Calculated properties

We ran DFT-r2SCAN on an H atom (neighbours Zn at 1.82 Å (which has 4 O), In at 2.01 Å (5 O), In at 2.37 Å (5 O); nearest O at 2.34 and 2.50 Å) at interstitial H (charge -1; as H on metal; nearest metals Zn at 1.8 Å, In at 2.0 Å, In at 2.4 Å, Ga at 2.7 Å and Ga at 2.7 Å) in amorphous InGaZnO4 (cooled at 3 K/ps) (remark: such values missed their lab check, which had only other elements; a learned potential made the glass; usually not the lowest form at this charge) and found that its quadrupole coupling C_Q of ²H is 0.036 MHz and its field-gradient asymmetry η is 0.24.